Calculations on CuNa2NbS4 [P-42m, tetragonal] with r2SCAN+rVV10 yield a distance to the next valence band of 0.00 eV.
With DFT-r2SCAN, we obtain for lead(II) phosphate [C2/c, monoclinic] a distance to the next valence band of 0.14 eV.
With DFT-r2SCAN, we obtain for Ti2Pd2GaSb [I-42d] a distance to the next valence band of 0.00 eV.
With r2SCAN+rVV10, we obtain for AgAlBr3Cl [P1, triclinic] a distance to the next valence band of 0.03 eV.
Calculations on Ag3Ba3InTe6 [Cmc21, orthorhombic] with r2SCAN+rVV10 yield a distance to the next valence band of 0.09 eV.
With r2SCAN+rVV10, we obtain for Cu2CdGeTeSe3 [Cm] a distance to the next valence band of 0.02 eV.
Calculations on Au2Cs3F [Cmcm, orthorhombic] with DFT-r2SCAN yield a distance to the next valence band of 0.46 eV.
With r2SCAN+rVV10, we obtain for AgPb2PaS5 [Cmc21] a distance to the next valence band of 0.00 eV.